Simulation summary

one-shot HSE06 on r2SCAN+rVV10 orbitals and geometries run on unsupported 6-cation-layer Hf0.5Zr0.5O2 (-111) slab cleaved from the monoclinic P21/c phase, Hf and Zr in alternate planes, with 2 H2O taken up on each face, doped with 1 La for Hf and 1 interstitial H per 44 Å² cell, dopants in the second cation layer at the face with the higher vacuum level before doping (remark: not checked against measurements) finished: dopant formation energy with H2O and hexagonal La2O3 as sources and monoclinic HfO2 as sink = 0.861 eV per La